First-principles data

Task: estimate the r2SCAN ΔSCF on r2SCAN+rVV10 geometries result for a C atom (bonded to 3 H and C) of intact adsorbed EtCOOH on fluorinated m-HfO₂(1̄11) at a coverage of 18.3 F atoms nm⁻² (coverage = 0.76/nm2) (remark: not checked against measurements; the surface is metastable, as it has a lower form; a bond of the surface opens).
Answer: core-level C 1s binding-energy shift (relative to C bonded to 3 H and C in gaseous EtCOOH) 0.05 eV, initial-state part of the C 1s shift (relative to C bonded to 3 H and C in gaseous EtCOOH) 1.04 eV and final-state (screening) part of the C 1s shift (relative to C bonded to 3 H and C in gaseous EtCOOH) -0.99 eV

Task: estimate the r2SCAN ΔSCF on r2SCAN+rVV10 geometries result for a C atom (in C9H24N3Zr; bonded to 3 H and N; C-N 1.44 Å; one of 2 alike) of reacted Zr(NEtMe)4 (split into C9H24N3Zr (on O and Si) and C3H8N (on Si)) on dehydrated amorphous SiO₂ with strained, exposed Si sites and 1.4 free OH/nm² (coverage = 0.69/nm2) (remark: not checked against measurements; one small patch, and a learned potential made the glass; the surface is metastable, as it has a lower form; other products may be lower).
Answer: core-level C 1s binding-energy shift (relative to C bonded to 3 H and N in gaseous Zr(NEtMe)4, a mean over 4 such atoms) 0.11 eV, initial-state part of the C 1s shift (relative to C bonded to 3 H and N in gaseous Zr(NEtMe)4, a mean over 4 such atoms) 0.59 eV and final-state (screening) part of the C 1s shift (relative to C bonded to 3 H and N in gaseous Zr(NEtMe)4, a mean over 4 such atoms) -0.48 eV